Calculated properties

According to r2SCAN shifted to the HSE06 gap, MgHgSi2As4 (I-4) has a n∞ of 3.29, an optical dielectric constant of 10.8, a refractive index at a wavelength of 589 nm of 4.05, an optical anisotropy Δn in the long-wavelength limit of 0.061, a birefringence value (Δn) at λ = 589 nm of 0.068 and a photon energy hν at the 1 per micron onset of direct absorption of 1.66 eV.